| crystal | symmetry | functional | volume per atom [Å³ per atom] |
|---|---|---|---|
| Ni2 Sn1 Zn1 | Fm3̄m | r²SCAN | 13.4 |
| Ca2 Cu2 Si1 | C2/c | r²SCAN | 19.4 |